According to PBE+D3(BJ), In4Te2SeS (P3m1) (biaxial ε_∥ = -1%, (0001) plane) has a length of lattice vector a of 4.097 Å, a length of lattice vector c of 16.88 Å, a ρ_calc of 5.588 g/cm³, a mean distance to the closest neighbouring atom of 2.712 Å, a minimum first-shell coordination distance d_min of Te of 2.799 Å and a longest center-to-vertex distance in the Te coordination polyhedron of 2.804 Å. At the PBEsol level, GeSi3O8 (Pmmm) (-1.5% uniaxial strain along [001]) shows a length of lattice vector a of 2.746 Å, a b of 5.996 Å, a length of lattice vector c of 5.942 Å, a ρ_calc of 4.836 g/cm³, a mean distance to the closest neighbouring atom of 1.786 Å and a minimum first-shell coordination distance d_min of Ge of 1.843 Å. At the PBEsol level, antiperovskite TlSc3C shows a length of lattice vector a of 4.503 Å, a ρ_calc of 6.390 g/cm³ and a mean distance to the closest neighbouring atom of 2.438 Å. In experiments on it, a = 4.517 Å (cubic antiperovskite). At the LDA level, In2Al2NAs3 (Pm) (-2.4% uniaxial strain along [100]) shows a length of lattice vector a of 5.283 Å, a b of 3.835 Å, a length of lattice vector c of 8.092 Å, a ρ_calc of 5.292 g/cm³, a mean distance to the closest neighbouring atom of 2.245 Å and a minimum first-shell coordination distance d_min of As of 2.406 Å.